Computed values

Calculations on the reaction Si(nPr)(OMe)3 → C6H15O3Si* + H* (by C-H scission, with the H going to the surface's N; Si(nPr)(OMe)3 = trimethoxy(propyl)silane) on bare c-TaN(100) (distorted) (supercell area of 1.54 nm²) with r²SCAN+rVV10 (remark: a structure isn't fully relaxed; the ideal slab's distortion is peculiar to this cell) yield a Bader charge of the reacting Ta atom at the transition state of 1.83 e, a Bader charge of the reacting N atom at the transition state of -1.71 e, a Bader charge of the reacting C atom at the transition state of -0.41 e and a Bader charge of the reacting H atom at the transition state of 0.33 e.
Calculations on the reaction MoCp2H2 → MoH(C5H5)2* + H* (MoCp2H2 = bis(cyclopentadienyl)dihydridomolybdenum) on amorphous Ta2O5 with 4.7 OH per nm² (1.27 nm² cell) with r²SCAN+rVV10 (remark: one patch of a glass that a learned potential made; the slab has a lower form) yield a Bader charge of the reacting Ta atom at the transition state of 2.84 e, a Bader charge of the reacting O atom at the transition state of -1.20 e, a Bader charge of the reacting Mo atom at the transition state of 1.47 e and a Bader charge of the reacting H atom at the transition state of -0.40 e.